Calculated properties

According to r²SCAN+rVV10, a surface Ti atom (bonded to 9 Ti, and to O of the adsorbate; 0.1 Å above the adsorbate-free surface's top heavy atom; one of 2 alike) beside reacted MeOH (split into CH3O (on Ti) and H (on Ti)) on clean Ti(0001) (0.84 nm⁻² coverage) (remark: other products may be lower) has a shortest bond length Ti-Ti of 2.81 Å, a longest bond length Ti-Ti of 3.01 Å and a bond length Ti-O (to the adsorbate) of 2.09 Å.